Compound; Case; Functional; Length of the new Ge-Ge bond in the product [Å]; Length of the new Ge-Si bond in the product [Å]
otherwise H-covered Si(001)-2×1; "reaction Ge2H6(g) → GeH3* + GeH3* (dissociative adsorption; GeH3 goes to the Ge atom and GeH3 to the Si atom) at neighbouring atoms of two dimers in one row (bare Si and bare Ge), 2.36 nm² cell"; r2SCAN+rVV10; 2.42; 2.38